{"formula": "α-quartz SiO2", "sg": "P3221", "case": "interstitial C, charge -1, spin 1/2, about C1 symmetry, nucleus: O with 1 C at 1.33 Å and 1 Si at 1.84 Å, part of the defect, 1.33 Å from the atom with the most spin", "xc": "HSE", "remark": "the sign means little, as η is near 1", "oxygen-17 quadrupole coupling constant (QCC) [MHz]": -9.40, "EFG asymmetry (V_xx − V_yy)/V_zz": 0.97}
{"formula": "the gas-phase reaction Al(CH3)2I → Al(CH3) + CH3I", "xc": "CCSD(T)//PBE0-D3(BJ)", "remark": "not checked against measurements", "reaction enthalpy Δ_rH at T = 298 K [kJ/mol]": 310.3}
{"formula": "amorphous In-Ga-Zn oxide (In:Ga:Zn = 1:1:2)", "case": "O atom (neighbours Ga at 1.95 Å (which has 4 O), Zn at 2.05 Å (4 O), Ga at 2.14 Å (3 O), Ga at 2.19 Å (5 O); 2.92 Å from the defect) at an O vacancy (charge 0; the missing O was bonded to 2 Ga and 1 Zn; nearest metals Ga at 1.5 Å, Ga at 1.8 Å, Ga at 3.2 Å, Zn at 3.3 Å and Zn at 3.4 Å)", "xc": "LAK on r2SCAN geometries", "remark": "such values missed their lab check; a learned potential made the glass; includes a lasting rearrangement of the glass; the sign means little, as η is near 1", "¹⁷O C_Q [MHz]": -1.67, "electric-field-gradient (EFG) asymmetry η": 0.94}
{"formula": "a-Si3N4 slab terminated by NH2 (4.3 nm⁻²) and NH (4.3 nm⁻²)", "case": "tricarbonyl(trimethylenemethane)ruthenium adsorbed on a full inhibitor layer of butanoic acid (bound by nPrCOOH + NH2* → C4H7O2* + NH3; 4.3 per nm²), A = 1.16 nm² per cell", "xc": "optB88-vdW//r2SCAN+rVV10", "remark": "not checked against measurements; one patch of a glass that a learned potential made; the slab has a lower form", "non-dissociative adsorption energy (negative if bound) [eV]": -0.77}
{"formula": "dimer-reconstructed Si(100)-(2×1) surface with each dimer atom capped by one H", "case": "etch step (*Ge)(*Si)(*SiH)SiH + HCl(g) → (*Si)(*SiH)SiHCl + *GeH (HCl breaking the Si-Ge back bond; Ge in place of one of the site's Si neighbours), surface area of 1.18 nm² per cell", "xc": "rev-vdW-DF2//r2SCAN+rVV10", "remark": "not checked against measurements", "adsorption energy of the unreacted molecule (negative = exothermic) [eV]": -0.17, "energy of the product relative to the separated reactants [eV]": -0.04}
{"formula": "reactant complex of the gas-phase abstraction Ni(acac)2 + OH → Ni(CH3C(O)CHC(CH2)O)(acac) + H2O", "case": "quartet; acac: acetylacetonate", "xc": "ωB97X-D3(BJ)", "nickel–oxygen interatomic distance for the additional bond joining the reactants [Å]": 1.78, "Mayer bond order of the additional Ni–O bond between the two reactants": 1.10, "total Hirshfeld charge of the reactant 1 fragment [e]": 0.17, "summed atomic spin populations Σρ_spin of the reactant 1 fragment": 2.56}
{"formula": "gas-phase conversion of TaCl5 to Ta(NH2NH)Cl4 via protonolysis by N2H4 with release of HCl", "xc": "ωB97X-D3(BJ)", "entropy of reaction at 298 K and 1 bar [J/(mol K)]": -22.1, "ΔZPE_rxn [kJ/mol]": -9.1}
{"formula": "NiAl", "sg": "Pm-3m, No. 221", "case": "Cr_Al center", "xc": "GGA-PBEsol", "μ_Cr of the defect atom (local, > 0 if aligned with the cell moment) [Bohr magnetons]": 2.56}
{"formula": "the transition state of the gas-phase reaction Al(CH3)3 + cyclo[CH2SiH2CH2SiH2] → Al(CH2SiH2CH2SiH2CH3)(CH3)2", "case": "singlet path; second reactant: a molecular model of a carbosilane ring of two Si; surface modeled: a low-k organosilicate", "xc": "ωB97X-D3(BJ)", "Al-C distance (breaking bond) [Å]": 2.09, "order of the breaking aluminum-carbon bond from Mayer analysis": 0.60, "Si-C distance (breaking bond) [Å]": 2.17, "order of the breaking silicon-carbon bond from Mayer analysis": 0.55, "length of the forming Al–C bond [Å]": 2.10, "Mayer bond order of the forming Al-C bond": 0.56}
{"formula": "cubic Y2O3", "case": "F_O-H_i associate, charge 0, atom: F with 4 Y at 2.34 to 2.55 Å and 4 O at 2.87 to 2.93 Å, part of the defect", "xc": "HSE06 ΔSCF on r2SCAN geometries", "remark": "such values missed their lab check, which had only other elements", "F 1s core-level shift with respect to F_O in the +1 charge state [eV]": -0.50}
{"formula": "tetragonal polymorph of ZrO2 (P42/nmc) with titanium replacing 6.25% of the host cations", "case": "on a (001) polar-phase template at 0% epitaxial strain, in its own energetically favored orientation, one Zr30Ti2O64 quasirandom configuration", "xc": "DFT-LDA", "remark": "not checked against measurements", "mean high-frequency relative permittivity": 5.62}
{"formula": "reaction HCl + Si(OH)3(OSiH3) → SiH3(OH) + SiCl(OH)3 in aqueous solution", "case": "undissociated solutes at 1 mol L⁻¹ in pure water, no explicit solvent molecules", "xc": "PBE0-D3(BJ)/SMD//B3LYP-D4", "remark": "checked against only a few measurements", "Gibbs free energy of reaction at 25 °C [kJ/mol]": 9.7}
{"formula": "amorphous In-Zn oxide (In:Zn = 5:1)", "case": "O atom (bonded to 2 In and 1 Zn; to 3 In and 1 Zn without the defect; 3.12 Å from the defect) at an O vacancy holding one H (charge +1; as H on metal; the missing O was bonded to 1 In and 2 Zn; nearest metals In at 1.8 Å, Zn at 2.1 Å, Zn at 2.7 Å, In at 3.6 Å and In at 3.6 Å)", "xc": "r²SCAN", "remark": "such values missed their lab check; a learned potential made the glass", "¹⁷O C_Q [MHz]": 4.51, "electric-field-gradient (EFG) asymmetry η": 0.58}
{"formula": "RuAl", "sg": "Pm-3m, No. 221", "case": "step along [011] on the Al-terminated (100) surface, most stable PBEsol step-edge termination at mid-range chemical potentials (least coordinated atom: Al, CN 6), stoichiometric, without reconstruction, 1 layer high, derived from the (6 -1 1) vicinal face with 12.6 Å terraces", "xc": "LDA on rescaled PBEsol geometries", "remark": "such dipoles came out smaller than the few measured ones", "step dipole per period along the edge (positive values lower the work function) [D]": -0.712}
{"formula": "the reaction CH3CH2CH2* → CH3CHCH2* + H* on Ir(211)", "xc": "RPBE//rev-vdW-DF2", "remark": "not checked against measurements", "surface reaction energy ΔE, each adsorbate in its own cell [eV]": -0.59}
{"formula": "reaction cyclo[CH2CH2CHCHCH]* → CpH* + H* on Si-terminated hexagonal MoSi2(10-11)", "xc": "rev-vdW-DF2", "TS C···H distance (bond cleavage) [Å]": 1.53, "ν‡ (magnitude of the imaginary frequency, fixed slab) [cm-1]": 1072, "q_Bader(ads) at the TS [e]": -0.89, "ΔE_ZPE‡ for the forward reaction [eV]": -0.21}
{"formula": "first intermediate in the aqueous cleavage of the Si-N bond of SiF3-N(SiH3)2 (a cluster model of silicon nitride) by water (helped by F⁻)", "case": "3 further explicit waters, etchant at 1 mol/L, associative path; at this point: adduct", "xc": "ωB97M-V/SMD//B3LYP-D4", "Wiberg bond index of the Si–N bond to the leaving group": 0.73, "IAO charge on the central Si atom [e]": 1.99, "charge of the departing N atom in the intrinsic atomic orbital basis [e]": -1.34}
{"formula": "wurtzite Al0.75Sc0.25N with 16.7% Ga on the cation sublattice", "case": "zero external stress, single Al28Sc12Ga8N48 SQS cell, lowest-lying free (unconstrained) switching path found, 48-f.u. cell", "xc": "GGA-PBEsol", "remark": "not checked against measurements", "transition-state energy for polarization switching, relative to the initial polar state [meV per formula unit]": 76.8}
{"formula": "amorphous HfAl2O5", "case": "reaction Hf-O + H2O → Hf-OH + H-O of one molecule with one Hf-O bond, at one 2.07 Å bond picked for a low transition state, with the attacked Hf bonded to 7 O, and the leaving O to 2 Al and 1 Hf at angles of 103° and 104° to the bond", "xc": "r2SCAN+rVV10", "remark": "barely checked against measurements; a learned potential made the glass; other bonds change too; probably about 0.2 eV too low, to judge by coupled cluster on molecules; the search is unsure in glasses with a metal; the attacked bond doesn't fully break; includes a lasting rearrangement of the glass", "transition-state energy relative to the gas-phase molecule and pristine glass [eV]": -0.01}
{"formula": "amorphous WO3, OH coverage 4.1 nm⁻² (native WOx model)", "case": "reaction O-[C3H9Si]* + Hf(NMe2)4 → O-Hf(NMe2)3* + [C3H9Si]NMe2 (Hf(NMe2)4 = tetrakis(dimethylamido)hafnium) at a full inhibitor layer of (dimethylamino)trimethylsilane (bound by SiMe3(NMe2) + H* → SiC3H9* + C2H7N; 2.7 per nm²), less one molecule per cell,, A = 1.46 nm² per cell", "xc": "r2SCAN+rVV10", "remark": "not checked against measurements; from a constrained structure, not a true saddle; one patch of a glass that a learned potential made; the constraint may raise the top", "E_TS relative to the separated reactants [eV]": 1.35, "barrier height measured from the adsorbed state [eV]": 2.12}
{"formula": "monoclinic ZrO2", "sg": "P21/c, No. 14", "case": "Al_Zr-V_O associate, charge state -1, at the O site coordinated by 4 Zr at 2.15–2.27 Å", "xc": "r²SCAN", "remark": "the vacancy's electrons may be shared out unevenly", "partial charge q from Bader analysis of one O atom 3.0 Å away from the defect center, the higher in signed value of 2 types there [e]": -1.31, "Bader charge on a single Zr atom at 3.0 Å from the defect centre [e]": 2.32, "Bader charge on a single O atom at 3.1 Å from the defect centre [e]": -1.31, "Bader charge on a single O atom at 3.3 Å from the defect centre [e]": -1.31, "Bader charge on a single Zr atom at 3.3 Å from the defect centre [e]": 2.65, "Bader charge on a single O atom at 3.4 Å from the defect centre [e]": -1.37}
{"formula": "Cl on O's site in amorphous In-Ga-Zn oxide (In:Ga:Zn = 3:2:1)", "case": "at an O site originally bonded to Ga at 1.88 Å, Ga at 1.89 Å, In at 2.25 Å, In at 2.29 Å", "xc": "r²SCAN", "remark": "a learned potential made the glass; not checked against measurements; one site in one model", "energy change on filling the oxygen vacancy from ½Cl2 (charge 0 before and +1 after, Fermi level at the conduction band edge, negative if favourable) [eV]": -1.30, "energy change on filling the oxygen vacancy from ½Cl2 (charge +2 before and +1 after, Fermi level at the conduction band edge, negative if favourable) [eV]": -1.38}
{"formula": "(11-22)/(11-22) symmetric tilt interface with common [1-100] axis between two grains of hcp Re", "xc": "r²SCAN", "radius of the largest interstitial hole, to the nearest nucleus [Å]": 2.06}
{"formula": "bare monoclinic HfO2(-111)", "case": "ordered monolayer of the sulfonic acid C18H38O3S (R-SO3H → RSO3* + H*, R = octadecyl, H* on a surface anion)", "xc": "optB88-vdW on rev-vdW-DF2 geometries", "remark": "this kind of calculation missed its lab check", "surface density that minimises the energy per molecule, of the two values 2.29 and 4.58 [molecules/nm²]": 2.29}